First-principles data

| Crystal | Symmetry | Functional | Result |
|---|---|---|---|
| Ba3Ti2O6 | I4/mmm | r²SCAN+U | Ba 5p orbital occupancy per atom 5.9; barycentre of the filled part of the Ba 5p band referenced to the Fermi energy -13.99 eV; Ti 3d orbital occupancy per atom 2.1; barycentre of the filled part of the Ti 3d band referenced to the Fermi energy -4.72 eV; O 2p orbital occupancy per atom 5.1; barycentre of the filled part of the O 2p band referenced to the Fermi energy -5.28 eV |
| Bi2Sr6SbN | P21/c, monoclinic | r²SCAN+rVV10 | Bi 6s orbital occupancy per atom 1.8; Bi 6s-band center vs. VBM (occupied states) -9.73 eV; Bi 6p orbital occupancy per atom 4.9; Bi 6p-band center vs. VBM (occupied states) -1.17 eV; Sb 5s orbital occupancy per atom 1.8; Sb 5s-band center vs. VBM (occupied states) -7.89 eV |
| ordered Cs0.5Na0.5Sb | Pnma, orthorhombic | r²SCAN+rVV10 | Cs 5p orbital occupancy per atom 6.0; barycentre of the filled part of the Cs 5p band referenced to the Fermi energy -9.72 eV; Sb 5s orbital occupancy per atom 1.7; barycentre of the filled part of the Sb 5s band referenced to the Fermi energy -9.31 eV; Sb 5p orbital occupancy per atom 3.8; barycentre of the filled part of the Sb 5p band referenced to the Fermi energy -2.50 eV |
| CsB7O10(OH)2 | C2/c | DFT-r2SCAN | Cs 5p orbital occupancy per atom 6.0; Cs 5p-band center vs. VBM (occupied states) -4.84 eV; H 1s orbital occupancy per atom 0.4; H 1s-band center vs. VBM (occupied states) -6.22 eV; B 2p orbital occupancy per atom 1.1; B 2p-band center vs. VBM (occupied states) -4.67 eV |
| Sc3Pt2Sn3 | P-62m | DFT-r2SCAN | Sc 3d orbital occupancy per atom 1.9; barycentre of the filled part of the Sc 3d band referenced to the Fermi energy -2.61 eV; Pt 5d orbital occupancy per atom 9.0; barycentre of the filled part of the Pt 5d band referenced to the Fermi energy -3.88 eV; Sn 5s orbital occupancy per atom 1.5; barycentre of the filled part of the Sn 5s band referenced to the Fermi energy -7.78 eV |
| copper monoxide | C2/m, monoclinic | r²SCAN+U | Cu 3d orbital occupancy per atom 9.2; Cu 3d-band center vs. VBM (occupied states) -4.26 eV; O 2p orbital occupancy per atom 5.2; O 2p-band center vs. VBM (occupied states) -4.02 eV |
| AuCuTeSe3 | P21/m, monoclinic | DFT-r2SCAN | Cu 3d orbital occupancy per atom 9.7; barycentre of the filled part of the Cu 3d band referenced to the Fermi energy -2.37 eV; Au 5d orbital occupancy per atom 9.5; barycentre of the filled part of the Au 5d band referenced to the Fermi energy -4.89 eV; Te 5s orbital occupancy per atom 1.9; barycentre of the filled part of the Te 5s band referenced to the Fermi energy -11.38 eV |
| GdPtGe | Pnma | DFT-r2SCAN | Gd 5d orbital occupancy per atom 2.1; barycentre of the filled part of the Gd 5d band referenced to the Fermi energy -2.89 eV; Gd 4f orbital occupancy per atom 7.1; barycentre of the filled part of the Gd 4f band referenced to the Fermi energy -5.22 eV; Pt 5d orbital occupancy per atom 8.9; barycentre of the filled part of the Pt 5d band referenced to the Fermi energy -3.65 eV |
| C19H17BrO2 | P-1, triclinic | r²SCAN+rVV10 | Br 4p orbital occupancy per atom 5.0; Br 4p-band center vs. VBM (occupied states) -2.13 eV |
| Al11CuY | C2/m, monoclinic | DFT-r2SCAN | Y 4d orbital occupancy per atom 2.2; barycentre of the filled part of the Y 4d band referenced to the Fermi energy -2.58 eV; Cu 3d orbital occupancy per atom 9.7; barycentre of the filled part of the Cu 3d band referenced to the Fermi energy -4.18 eV; Al 3p orbital occupancy per atom 2.1; barycentre of the filled part of the Al 3p band referenced to the Fermi energy -4.36 eV |
| AlPdCu2 | F-43m, cubic | DFT-r2SCAN | Cu 3d orbital occupancy per atom 9.8; barycentre of the filled part of the Cu 3d band referenced to the Fermi energy -3.14 eV; Pd 4d orbital occupancy per atom 9.4; barycentre of the filled part of the Pd 4d band referenced to the Fermi energy -3.82 eV; Al 3p orbital occupancy per atom 2.6; barycentre of the filled part of the Al 3p band referenced to the Fermi energy -3.84 eV |
| IrRh2W | Ama2, orthorhombic | DFT-r2SCAN | W 5d orbital occupancy per atom 4.8; barycentre of the filled part of the W 5d band referenced to the Fermi energy -3.74 eV; Rh 4d orbital occupancy per atom 8.2; barycentre of the filled part of the Rh 4d band referenced to the Fermi energy -3.55 eV; Ir 5d orbital occupancy per atom 7.8; barycentre of the filled part of the Ir 5d band referenced to the Fermi energy -4.03 eV |
| GaFeMn2O6 | P1, triclinic | r²SCAN+U | Mn 3d orbital occupancy per atom 4.9; Mn 3d-band center vs. VBM (occupied states) -4.22 eV; Fe 3d orbital occupancy per atom 5.7; Fe 3d-band center vs. VBM (occupied states) -6.69 eV; Ga 4s orbital occupancy per atom 0.5; Ga 4s-band center vs. VBM (occupied states) -7.17 eV |
| NpNa2S3 | C2/m, monoclinic | DFT-r2SCAN | Np 6d orbital occupancy per atom 2.3; Np 5f orbital occupancy per atom 3.9; Np 5f-band center vs. VBM (occupied states) -0.69 eV; S 3p orbital occupancy per atom 4.8; S 3p-band center vs. VBM (occupied states) -1.88 eV |
| Au5Ag5Mg2 | C2/m, monoclinic | DFT-r2SCAN | Ag 4d orbital occupancy per atom 9.9; barycentre of the filled part of the Ag 4d band referenced to the Fermi energy -4.83 eV; Au 5d orbital occupancy per atom 9.8; barycentre of the filled part of the Au 5d band referenced to the Fermi energy -4.56 eV |
| Rb4CdNp3O12 | Im-3m | r²SCAN+U | Np 5f orbital occupancy per atom 3.6; Np 5f-band center vs. VBM (occupied states) -1.41 eV; O 2p orbital occupancy per atom 4.7; O 2p-band center vs. VBM (occupied states) -1.98 eV |
| La(SO4)Cl | P21/c | DFT-r2SCAN | Cl 3p orbital occupancy per atom 5.4; Cl 3p-band center vs. VBM (occupied states) -1.16 eV; O 2p orbital occupancy per atom 4.8; O 2p-band center vs. VBM (occupied states) -2.86 eV |
| KAgPu2Cl8 | P2/m | r²SCAN+U | K 3p orbital occupancy per atom 6.0; K 3p-band center vs. VBM (occupied states) -12.25 eV; Ag 4d orbital occupancy per atom 9.9; Ag 4d-band center vs. VBM (occupied states) -1.64 eV; Pu 6d orbital occupancy per atom 1.7; Pu 5f orbital occupancy per atom 5.2 |
| uranium oxide selenide | P4/nmm, tetragonal | DFT-r2SCAN | Se 4p orbital occupancy per atom 4.4; barycentre of the filled part of the Se 4p band referenced to the Fermi energy -2.27 eV |
| Al2Ir2Ca3 | Pbcm, orthorhombic | DFT-r2SCAN | Ir 5d orbital occupancy per atom 8.5; barycentre of the filled part of the Ir 5d band referenced to the Fermi energy -2.27 eV; Al 3p orbital occupancy per atom 2.5; barycentre of the filled part of the Al 3p band referenced to the Fermi energy -2.37 eV |
| Y3Rh7Cu2 | R-3m | DFT-r2SCAN | Y 4d orbital occupancy per atom 2.0; barycentre of the filled part of the Y 4d band referenced to the Fermi energy -2.57 eV; Rh 4d orbital occupancy per atom 8.3; barycentre of the filled part of the Rh 4d band referenced to the Fermi energy -2.56 eV; Cu 3d orbital occupancy per atom 9.7; barycentre of the filled part of the Cu 3d band referenced to the Fermi energy -2.95 eV |
| CrSn2F6 | P-1 | r²SCAN+U+rVV10 | Cr 3d orbital occupancy per atom 4.3; Cr 3d-band center vs. VBM (occupied states) -0.93 eV; Sn 5s orbital occupancy per atom 1.7; Sn 5s-band center vs. VBM (occupied states) -3.70 eV; Sn 5p orbital occupancy per atom 0.8; Sn 5p-band center vs. VBM (occupied states) -4.38 eV |
| low-temperature Sn2Co3 | - | DFT-r2SCAN | Co 3d orbital occupancy per atom 7.9; barycentre of the filled part of the Co 3d band referenced to the Fermi energy -2.40 eV; Sn 5s orbital occupancy per atom 1.5; barycentre of the filled part of the Sn 5s band referenced to the Fermi energy -8.10 eV; Sn 5p orbital occupancy per atom 2.9; barycentre of the filled part of the Sn 5p band referenced to the Fermi energy -3.85 eV |
| C15H12CuIN2O | P-1, triclinic | r²SCAN+rVV10 | N 2p orbital occupancy per atom 3.1; N 2p-band center vs. VBM (occupied states) -6.19 eV; H 1s orbital occupancy per atom 0.7; H 1s-band center vs. VBM (occupied states) -6.77 eV; Cu 3d orbital occupancy per atom 9.7; Cu 3d-band center vs. VBM (occupied states) -1.43 eV |